Computed values

Crystal	Symmetry	Theory	E_form [eV per atom]	experiment
RhCs2H5	P42nm	r2SCAN	-0.3	-
CaZr2CN2	P-3m1	r2SCAN	-1.5	-
VKO2	Pbca	r²SCAN+U	-2.2	-
PbBaO2	Cc	r²SCAN+rVV10	-2.1	-
eriochalcite (CuCl2·2H2O)	-	r²SCAN+rVV10	-1.0	formation enthalpy -818.3 kJ/mol for CuCl2(H2O)2 (single crystal, 298.15 K)
Tl3PS4	P-1	r²SCAN+rVV10	-0.5	-
Nb6BS3	P6322	LDA	-0.8	-
CuF2	Pbcn	r²SCAN+D4	-1.8	CuF2 (P21/c): formation enthalpy -126.9 kcal/mol (298 K)
Ni6Ge2B	P-62m	r2SCAN	-0.3	-
VTi2F9	P2/m	r²SCAN+U	-3.5	-
LiClO3	Pmn21	r2SCAN	-0.7	LiClO3 (phase not stated): formation enthalpy -88.2 kcal/mol (298 K)
SrB2O8H8	P4/nnc	r²SCAN+rVV10	-1.7	-
PdBa2O2	I4/mmm	HSE06	-2.0	-
CsPS3	C2221	r²SCAN+rVV10	-0.8	-
Li2BeCl4	Fd-3m	r2SCAN	-1.9	Li2BeCl4 (phase not stated): formation enthalpy -1320 kJ/mol (298 K)
CuGe2N3	Cmc21	r2SCAN	0.0	-
DyI3	P-31m	rev-vdW-DF2	-1.4	DyI3 (R-3): formation enthalpy -602 kJ/mol (298 K)
VLiCs2F6	I4/mmm	r²SCAN+rVV10	-3.2	-
Pb2Rb2S3	C2/c	r²SCAN+rVV10	-0.9	-
ZnLuLiAs2	P3m1	r²SCAN+rVV10	-1.0	-
ordered Rb0.5Na0.5FeO2	Pc	PBE	-1.5	-
ZnS	Pmn21	r2SCAN	-1.0	ZnS (cubic, F-43m): formation enthalpy -205.2 kJ/mol, or -1.063 eV/atom (298 K)
NiCsI3	P63/mmc	r²SCAN+rVV10	-0.9	-
MoO2Cl2	Fmm2	vdW-DF3-opt2	-1.6	MoO2Cl2 (phase not stated): formation enthalpy -717 kJ/mol (298 K)
Ag2GdLi7	C2/m	r2SCAN	-0.1	-
L12 Rh3Ti	-	r2SCAN	-0.7	-
GaSr3N3	P63/m	HSE06	-0.6	-
wolframite-type TaGaO4	P2/c	PBE	-2.4	-
FeBa2P2F	P-4m2	r2SCAN	-1.5	-
CdCs2Te2	Ibam	PBE	-0.9	-
SeOBrCl	P-1	r²SCAN+D4	-0.5	-
SnBaN2	I-42d	r2SCAN	-0.4	-